Simulation summary

Q: What does r2SCAN give for MgSn4Te5 in I4/m?
A: The lattice parameter a is 9.936 Å, the unit-cell edge length c is 6.343 Å, the density is 6.031 g/cm^3 and the mean nearest-neighbour distance is 3.066 Å.

Task: estimate the PBEsol result for trigonal As1 Ga6 N1 P4 in P3m1 (under 10 GPa pressure).
Answer: calculated VBM–CBM gap 0.00 eV

Experimentally, Sb2 U1 (P4/nmm) has an ordered moment of 1.9 μB (ZrSiS type, for U).
Q: What does r2SCAN give for tetragonal Sb2 U1 in P4/nmm (remark: not the ground state)?
A: The density of states within about 0.2 eV of the Fermi energy is 0.610 states/eV per atom, the maximum spin magnetic moment on a single atom is 2.110 Bohr magnetons and the energy relative to the Pnma phase is 28.83 meV per atom.

Q: What does r2SCAN+rVV10 give for CdI2-type HfSe₂ (+1.5% strain applied along the [1-100] axis)?
A: The volume is 25.4 Å³/atom.

Q: What does mBEEF give for tetragonal Hf1 Sn4 Ti5 in P4/m?
A: The E_f is -0.32 eV per atom.

Task: estimate the HSE06 result for tetragonal Hf1 O4 Sn2 in P4₂/mbc.
Answer: calculated VBM–CBM gap 2.71 eV

Q: What does rVV10 give for C7H9NO6S in P-1 (at 0.5 GPa)?
A: The lowest zone-center optical phonon frequency (negative if imaginary) is 51.13 1/cm.

Task: estimate the PBEsol+DMFT result for orthorhombic Co2 Ge1 Ru1 Si2 in Amm2 (under uniaxial strain of +2% in the [001] direction, other dimensions fixed).
Answer: largest long-lived d-shell local moment in the paramagnetic state 0.335 Bohr magnetons, instantaneous d-shell moment (maximum over sites) 1.404 Bohr magnetons and effective mass enhancement 1.468